HSE06 + spin-orbit coupling run on Ge/Si₀.₅₆₂₅Ge₀.₃₁₂₅Sn₀.₁₂₅ heterostructure, (001) orientation, at the in-plane lattice constant of Si₀.₂₅Ge₀.₇₅ finished: conduction band step from Ge to Si₀.₅₆₂₅Ge₀.₃₁₂₅Sn₀.₁₂₅ = -0.189 eV, valence band step from Si₀.₅₆₂₅Ge₀.₃₁₂₅Sn₀.₁₂₅ to Ge = 0.300 eV, theoretical Eg(Ge) = 0.704 eV, theoretical Eg(Si₀.₅₆₂₅Ge₀.₃₁₂₅Sn₀.₁₂₅) = 0.814 eV
r2SCAN+rVV10 run on Fd-3m ZnGa2O4(111) on Pmn21 Cu2MgSiS4(110) finished: interfacial work of separation = 1.89 J/m², minimum atom–atom distance between film and substrate = 2.00 Å, dipole potential step across the interface = -1.09 eV
DFT (r2SCAN) run on interface between Sc₅Si₃ and Si(111), with interfacial Ir finished: specific interfacial energy = -0.12 J/m²
r2SCAN with HSE06 band edges run on interface between NiSi₂ and AlGaAs₂(001) (remark: this method failed a lab check: a barrier's change between two contacts on one III–V crystal; this method failed a lab check: a barrier's change between two nitrides or other such compounds on Si or Ge) finished: n-type SBH = 1.18 eV, p-type SBH = 0.56 eV
r2SCAN+rVV10 run on Cmcm CaPtO3(110) on F-43m CdSe(110) finished: interfacial work of separation = 1.02 J/m², minimum atom–atom distance between film and substrate = 2.12 Å, dipole potential step across the interface = 0.28 eV
r2SCAN+rVV10 run on hexagonal Nb₅N₆(0001)/hexagonal BaAl₂O₄(0001) (remark: this method failed a lab check: work of separation) finished: interfacial work of separation = 3.61 J/m²
DFT (r2SCAN) run on W substituting for Ti at the C54-TiSi₂(311)/Si(111) interface, 1.3×10¹⁴ atoms/cm² (remark: a nearly equal site gives another shift; the contact is strongly strained; an idealized interface; this method failed its lab check) finished: energy of an interstitial in bulk Si relative to the main interface site = 3.92 eV, substitutional site energy on the Ti site in the first atomic layer of C54-TiSi₂, relative to the main interface site = 0.09 eV, relative energy of a dopant substituting for Ti in the 2nd atomic layer of C54 TiSi₂ (main interface site = 0) = 0.00 eV, ΔE(X_Ti, bulk C54-TiSi₂), referenced to the main interface site = -0.15 eV
r2SCAN with HSE06 band edges run on TiFe2 on Ge(111) (remark: this method failed its lab check) finished: n-type SBH = 0.26 eV, p-type SBH = 0.39 eV
DFT (r2SCAN) run on interface between BeAu and SiGe(001) finished: specific interfacial energy = 0.79 J/m²
r2SCAN+rVV10 run on cubic HoHg(110)/InSe(0001) (P-6m2) finished: minimum atom–atom distance between film and substrate = 2.70 Å, dipole potential step across the interface = -1.59 eV
r2SCAN+rVV10 run on orthorhombic LaRh(001)/cubic CrN(100) finished: minimum atom–atom distance between film and substrate = 2.08 Å, dipole potential step across the interface = -0.51 eV
r2SCAN+rVV10 with HSE06 band edges run on tetragonal Cu₂CdGeSe₄(001) grown on tetragonal ZnGeAs₂(100) finished: valence band step from ZnGeAs₂ to Cu₂CdGeSe₄ = -0.99 eV, conduction band step from ZnGeAs₂ to Cu₂CdGeSe₄ = -1.18 eV
r2SCAN+rVV10 run on cubic Ge(110) grown on tetragonal InGaP₂(112) [zincblende (110)], lattice match 2 (remark: not checked against measurements) finished: valence band step from InGaP₂ to Ge = 0.82 eV, conduction band step from InGaP₂ to Ge = -0.20 eV
r2SCAN+rVV10 with HSE06 band edges run on PbI₂ monolayer in contact with ZrC(100) (remark: this method failed a lab check: a barrier's change between two contacts, against spectra) finished: p-type SBH = 2.925 eV
r2SCAN+rVV10 run on P63/mcm Zr5Si3(10-10) on Pm-3m Ca3PN(110) finished: minimum atom–atom distance between film and substrate = 2.02 Å, dipole potential step across the interface = 2.40 eV
r2SCAN+rVV10 run on tetragonal TiGa₃(001)/hexagonal Nb₄AlC₃(0001) finished: interfacial work of separation = 4.24 J/m², minimum atom–atom distance between film and substrate = 2.68 Å, contact potential difference Φ(TiGa₃) − Φ(Nb₄AlC₃) = -0.26 eV
r2SCAN+rVV10 run on tetragonal ZnGeAs₂(101)/tetragonal CuGaSe₂(101), lattice match 2 finished: interfacial work of separation = 0.73 J/m², d_min across the interface = 2.40 Å, potential energy step across the interfacial dipole layer = -0.25 eV
r2SCAN with hybrid band edges run on amorphous Hf0.9B0.1O1.95 on GaN (remark: a learned potential made the glass; this method failed a lab check: barrier for electrons) finished: electron barrier height = 2.176 eV
r2SCAN+rVV10 run on cubic BaMoO₃(110)/orthorhombic ZrO₂(110) finished: minimum atom–atom distance between film and substrate = 2.00 Å, dipole potential step across the interface = 0.00 eV
r2SCAN+rVV10 with HSE06 band edges run on tetragonal Mo₅Si₃(100)/cubic RuSi(100) stack (remark: this method failed a lab check: a barrier's change between two metals on one substrate) finished: n-type SBH = 0.42 eV, p-type SBH = 0.28 eV
r2SCAN+rVV10 with HSE06 band edges run on tetragonal Ca₄As₂O(001) grown on cubic KMgF₃(100) finished: valence band step from KMgF₃ to Ca₄As₂O = 6.37 eV, conduction band step from KMgF₃ to Ca₄As₂O = -1.57 eV
r2SCAN+rVV10 with HSE06 band edges run on Hf-terminated orthorhombic perovskite-type SrHfO₃(010) with a Mg(0001) overlayer finished: n-type SBH = 1.48 eV
r2SCAN+rVV10 run on tetragonal Cu₂ZnSiTe₄(001)/tetragonal AgAlSe₂(101) finished: interfacial work of separation = 0.42 J/m², minimum atom–atom distance between film and substrate = 2.38 Å, dipole potential step across the interface = -0.51 eV
DFT (r2SCAN) run on W on AlGaN2(0001) finished: specific interfacial energy = 2.06 J/m²